According to vdW-DF-cx, Mo2IrSi3 (space group P4/mmm, tetragonal) ((110) biaxial strain, ε = +1%) has an average DOS within approximately ±0.2 eV of the Fermi level of 0.650 states/eV per atom, an elastic strain energy of 2.798 meV/atom and an average in-plane stress (tensile positive) of 3.149 GPa.
According to r2SCAN+SOC, TiNb2Si2C5 (space group P3m1) has an average DOS within approximately ±0.2 eV of the Fermi level of 0.357 states/eV per atom.
According to DFT-r2SCAN, Rh3Zn2Sb (space group P-3m1, trigonal) has an average DOS within approximately ±0.2 eV of the Fermi level of 0.528 states/eV per atom.
At the DFT-PBEsol level, Hf3NbC4 (space group P4/mmm, tetragonal) (lattice fixed to that of Hf3ZrC4) shows an average DOS within approximately ±0.2 eV of the Fermi level of 0.220 states/eV per atom.